migration of S atoms along the symmetric Σ7 [-111] tilt grain boundary on the (321) plane in fcc Ir
functional: RPBE
remark: the same calculation in r2SCAN missed its lab check
substitutional S energy relative to the most stable S site there: 0.00 eV
relative energy of the substitutional S–vacancy pair on Ir sites, referenced to the most stable S state there: 0.64 eV
relative energy of the S interstitial or interstitialcy, referenced to the most stable S state there: 1.02 eV

S diffusion along the coherent interface of Ir(111) with Ru(0001), matched at 1:1 surface cells, rotated by 0°, Ru strained by 0.5% and 0.5%
functional: GGA-PBEsol
remark: the same calculation in r2SCAN missed its lab check; an idealized interface
substitutional S energy relative to the most stable S site there: 0.00 eV
relative energy of the substitutional S–vacancy pair on Ir sites, referenced to the most stable S state there: 1.20 eV
relative energy of the S interstitial or interstitialcy, referenced to the most stable S state there: 2.15 eV

sulfur grain boundary diffusion in fcc copper at the Σ9 (114)[1-10] symmetric tilt GB
functional: GGA-PBEsol
remark: the same calculation in r2SCAN missed its lab check
substitutional S energy relative to the most stable S site there: 0.00 eV
relative energy of the substitutional S–vacancy pair on Cu sites, referenced to the most stable S state there: 0.61 eV
relative energy of the S interstitial or interstitialcy, referenced to the most stable S state there: 0.95 eV

S diffusion along the coincidence interface of Rh(111) with O-terminated α-quartz SiO2(0001), matched at 13:4 surface cells, rotated by 13.9°, SiO2 strained by -1.5% and -1.5%
functional: RPBE
remark: the same calculation in r2SCAN missed its lab check; an idealized interface
substitutional S energy relative to the most stable S site there: 0.16 eV
relative energy of the substitutional S–vacancy pair on Rh sites, referenced to the most stable S state there: 0.00 eV
relative energy of the S interstitial or interstitialcy, referenced to the most stable S state there: 1.11 eV